DFT results

[SevenNet-l3i5 (machine-learned potential)] Li3PrSb2 (P-3m1): volume = 22.7 Å³ per atom
[PBE0@PBE] vacancy-ordered double perovskite Cs2SnBr6, (111) slab, film 12.5 angstroms in thickness: calculated smallest direct gap = 3.467 eV
[MACE-MPA-0 (machine-learned potential)] Cu2CoTi3S8 (R-3m, #166), As_{S} defect (next to 1 Cu and 3 Ti), 1/16 substitution: substitution energy = 1.59 eV
[WC] monoclinic InVO4 (C2/m), Au substituting for In (site 1 of 2), 1 in 4: net spin moment of the cell = 2 μB, largest spin moment on one atom = 0.826 μB
[DFT-LDA] FeNi3P2 (C2/c, #15), (110) slab, film 13.5 angstroms in thickness: work function = 4.99 eV
[r²SCAN+D4+SOC] BaAlSiF (P4/nmm, #129), (100) slab, film 16.8 angstroms in thickness: calculated band gap = 0.00 eV
[TM] Y3Sc2InN6 (C2/m, #12), (100) slab, film 5.0 angstroms in thickness (remark: doubtful: it includes the strain energy of another functional's geometry): surface energy = 2.96 J/m²
[r²SCAN+SOC] V3Pd4 (P6/mmm, #191), neutral vanadium antisite on the Pd site (14-fold site), 28-atom cell, Pd-rich growth conditions (remark: doubtful: it includes the strain energy of another functional's geometry): formation energy = 0.97 eV
[PET-MAD-S 1.6 (machine-learned potential)] Y2P2TeSe (P-1, #2): bulk modulus = 67 GPa
[r²SCAN+rVV10] PtTeCl2 (P-1, #2): volume = 24.5 Å³ per atom
[TASK] Pt2AgSe4 (P2/m, #10), V_{Ag} (q = 0) defect, 28-atom host supercell (remark: doubtful: the moment doesn't fit the electron count, so bands are partly filled on this k-mesh): net spin moment of the cell = 0.743 μB, largest spin moment on one atom = 0.172 μB
[MS-B86bl] ZrOsAs (P31m, #157), P_{As} defect (next to 6 Os and 3 Zr), 1/9 substitution (remark: doubtful: the cell's symmetry or starting geometry may have kept it from a lower structure): density of states within about 0.4 eV of the Fermi level = 0.479 states/eV per atom